Compound	Space group	System	Theory	Remark	Result
Cu2Al3	P-3m1	0.2 at.% excess Al	PBEsol + transition-state theory with r2SCAN vibrations	the same calculation in r2SCAN missed its lab check on diffusion in compounds; a lower path may exist	Arrhenius activation energy of the basal-plane mass-transport diffusion coefficient of Cu (not the tracer coefficient) at 300 °C 1.29 eV; log10 of the mass-transport (not tracer) diffusion coefficient of Cu in cm²/s at 100 °C in the basal plane -18.7; log10 of the mass-transport (not tracer) diffusion coefficient of Cu in cm²/s at 300 °C in the basal plane -12.9; log10 of the mass-transport (not tracer) diffusion coefficient of Cu in cm²/s at 400 °C in the basal plane -11.2
CuAl	C2/m	0.2 at.% excess Al, cell with β = 125°	PBEsol + transition-state theory with r2SCAN vibrations	the same calculation in r2SCAN missed its lab check on diffusion in compounds; leaves out a mechanism that could be faster; a lower path may exist	-d ln D/d(1/k_BT) at 300 °C, D being the net-transport (not tracer) diffusivity of Cu along b 1.42 eV; log₁₀(D_b / cm² s⁻¹) for net Cu transport at 100 °C (non-tracer) -22.4; log₁₀(D_b / cm² s⁻¹) for net Cu transport at 300 °C (non-tracer) -15.6; log₁₀(D_b / cm² s⁻¹) for net Cu transport at 400 °C (non-tracer) -13.8